Calculated properties

| crystal | space group | system | functional | result |
|---|---|---|---|---|
| hexagonal Hg1 Mo1 Se2 | P6̄m2 | neutral Vac_{Se}, Se-rich regime | r²SCAN+rVV10 | E_f 3.04 eV |
| tetragonal Be1 Fe1 (2 0 1) surface | P4/mmm | - | r2SCAN | work function φ 4.58 eV |
| orthorhombic ordered BaGe₀.₅Si₁.₅ | Pnma | - | HSE06 | calculated energy band gap 1.24 eV |
| orthorhombic Ba2 P3 Ta1 | Cmcm | - | r2SCAN | modulus of rigidity 24 GPa; Young's modulus E 63 GPa |
| Ca9Si4O16(O2) | P21/c | (100) surface | r2SCAN | surface energy γ 0.83 J/m^2 |
| KBa3GeSe3 | I-43m | - | r2SCAN | crystallographic density D_x 4.35 g cm⁻³; decomposition energy (negative if stable) 84 meV atom⁻¹; E_coh per atom 4.08 eV/atom |
| orthorhombic ordered Sb₂Se₁.₅S₁.₅ | Pmc2₁ | - | an optimally tuned hybrid (PBE-based, with a spin-orbit correction) | calculated difference between the minimum direct gap and the fundamental gap with the optimally tuned hybrid functional 0.10 eV |
| Cu2ZnSnTeSe3 | Cm | - | r²SCAN+rVV10 | E_f -0.39 eV/atom |
| MnTaTe | F-43m | - | r2SCAN | crystallographic density D_x 11.51 g cm⁻³; decomposition energy (negative if stable) 431 meV atom⁻¹; E_coh per atom 4.46 eV/atom |
| triclinic F7 Ga1 Zn2 (1 3 1) surface | P1̄ | - | r2SCAN | surface energy γ 0.57 J/m^2 |
| cubic Al1 La1 O6 Sr1 Ti1 | F4̄3m | - | r2SCAN | volume 11.3 Å³ per atom |
| rhombohedral Al2 Cu1 Li6 | R3̄m | - | r2SCAN | crystallographic density D_x 1.92 g cm⁻³; decomposition energy (negative if stable) 37 meV atom⁻¹; E_coh per atom 2.39 eV/atom; D(E_F) 0.37 per eV per atom |